First-principles data

* H-terminated Si(110) (one H per surface Si atom), etch step H2O2(g) → H2O (near the surface, with no covalent bond to it) + O (on the site's own Si and its neighbour Si), with the surface's Si-Si parted (the first reaction of H2O2 near the Si-Si back bond of (*Si)(*SiH)2Si(OH)), 1.25 nm² surface cell: transition-state theory on r2SCAN+rVV10 (remark: this method missed its lab check on barriers; another bond may react more easily) log10 of the elementary-step rate per free surface site in s⁻¹ from the gas at p = 1 Torr and T = 25 °C -3.5, log10 of the elementary-step rate per free surface site in s⁻¹ from the gas at p = 1 Torr and T = 250 °C -1.2, log10 of the elementary-step rate per free surface site in s⁻¹ from the gas at p = 1 Torr and T = 600 °C 0.2, log10(k/s⁻¹) for barrier crossing from the adsorbed state at 25 °C 0.9, log10(k/s⁻¹) for barrier crossing from the adsorbed state at 250 °C 5.7, log10(k/s⁻¹) for barrier crossing from the adsorbed state at 600 °C 8.4
* water-induced Si–Ge bond scission in aqueous Si(GeH3)(OH)2-GeH3 (a molecular model of SiGe), in neat water with 3 additional explicit waters, associative route: ωB97M-V/SMD//B3LYP-D4 (remark: this method missed its lab check; the change with temperature is unreliable; ωB97M-V's barriers for Ge and SiGe are far above those from measured etch rates) Gibbs energy of activation at 80 °C taken as the largest increase from the reactants or any preceding minimum 88.6 kJ/mol, log₁₀(k_TST/s⁻¹) per bond (pure H₂O, 80 °C) -0.2, Gibbs energy of activation at 160 °C taken as the largest increase from the reactants or any preceding minimum 103.8 kJ/mol, log₁₀(k_TST/s⁻¹) per bond (pure H₂O, 160 °C) 0.4
* gaseous Ru(allyl)Br(CO)3⁻, doublet, rearranged, anion of: (allyl)bromotricarbonylruthenium: ωB97X-D3(BJ) Hirshfeld charge q(Ru) 0.25 e, Hirshfeld charge q(Br) -0.42 e, Hirshfeld spin population ρ_spin(Ru) 0.56, Hirshfeld spin population ρ_spin(Br) 0.06
* polar orthorhombic (Pca21) ZrO2 with Sb on 12.5% of the cation sites and compensating vacancies on 3.12% of the O sites, zero stress, one Zr28Sb4O62 special quasirandom structure (SQS): r2SCAN+rVV10 average dynamical charge of Sb, Born (transverse) 4.44 e, average dynamical charge of Zr, Born (transverse) 5.40 e, average dynamical charge of O, Born (transverse) -2.73 e
* polar orthorhombic (Pca21) HfO2 with 12.5% Ce on the cation sites, the dopants filling adjacent cation planes in turn, normal to the a axis, zero stress, Hf28Ce4O64 supercell, homogeneous switching with the polar and spacer layers exchanging roles: PBEsol (remark: not checked against measurements; another path to the same state is lower) switching barrier Eb 83.8 meV per formula unit
* gaseous Mn(OH)(CO)2, name: dicarbonyl(hydroxo)manganese: ωB97M-V//ωB97X-D3(BJ) (remark: not checked against measurements; a ground state's spin is unsure; spin-contaminated) adiabatic electron affinity 1.24 eV
* the fourth transition state in the aqueous cleavage of the Si-N bond of Si(NH2)3-NHSi(OH)3 (a cluster model of silicon nitride) by H3PO4, 3 further explicit waters, etchant at 1 mol/L, associative path; at this point: Si-N breaks: B3LYP-D4/C-PCM Si–N_LG distance (LG: leaving group) 2.652 Å, imag. freq. (abs. value) 95 cm^-1
* dangling bond of N3≡Ga• type near the Si3N4 interface with both polar faces of Al0.25Ga0.75N, 0.6 Å into the Al0.25Ga0.75N from interface 1, the metal face, (0001), of Al0.25Ga0.75N against Si3N4, total charge 0, reaction: Ga• + H2O → Ga-OH + H: RPBE (remark: one path at one site in one model; the bonds that change differ from those named; a higher saddle may be missing; the products have a lower arrangement; not checked against measurements) reverse activation energy 0.79 eV
* amorphous In-Ga-Zn oxide (In:Ga:Zn = 1:1:2), O atom (bonded to 1 In and 3 Zn; 3.09 Å from the defect) at an O vacancy holding two H (charge +2; as one H on metal and a hydroxyl; the missing O was bonded to 2 In and 2 Zn; nearest metals In at 2.0 Å, Zn at 2.5 Å, In at 2.8 Å, Zn at 3.1 Å and Zn at 3.5 Å): LAK on r2SCAN geometries (remark: such values missed their lab check; a learned potential made the glass) ¹⁷O NMR quadrupolar coupling parameter C_Q -2.98 MHz
* polar orthorhombic (Pca21) Hf0.5Zr0.5O2 with Mg on 3.12% of the cation sites and compensating vacancies on 1.56% of the O sites, Zr16Hf15MgO63 SQS supercell, one configuration, matched to the polar phase's (111) plane at -2% biaxial strain, own lowest-energy orientation: HSE06 on r2SCAN+rVV10 geometries (remark: not checked against measurements) calculated band gap (counting any defect levels) 5.29 eV
* polar orthorhombic (Pca21) HfO2 with Sc on 6.25% of the cation sites and compensating vacancies on 1.56% of the O sites, (111) film at -1% biaxial strain, one quasi-random Hf30Sc2O63 cell, single domain, axis 1 the long one and 3 along the polarization as counted from fluorite: r2SCAN (remark: not checked against measurements) piezoelectric tensor component e33 -1.16 C/m2, piezoelectric tensor component e31 -1.31 C/m2, piezoelectric tensor component e32 -1.32 C/m2, piezoelectric tensor component e15 -0.19 C/m2, piezoelectric tensor component e24 0.63 C/m2
* a-InGaZnO (In:Ga:Zn = 1:3:2), O atom (bonded to 1 In and 2 Ga; 2.69 Å from the defect) at interstitial H (charge -1; as a hydroxyl; nearest metals Zn at 2.5 Å, In at 2.7 Å, Ga at 2.8 Å, In at 2.8 Å and In at 3.0 Å): r2SCAN (remark: not checked against measurements; a learned potential made the glass; metals trap two of the electrons, and in HSE06 such forms are almost never as stable as charge +1; includes a lasting rearrangement of the glass; without the cell's charged background, about 0.2 eV higher per unit of positive charge; with the core hole its sign may differ) initial-state O 1s core-level binding energy shift relative to the O average in the defect-free film 0.12 eV, O 1s binding energy shift without final-state effects, relative to the same atom in the absence of the defect -0.37 eV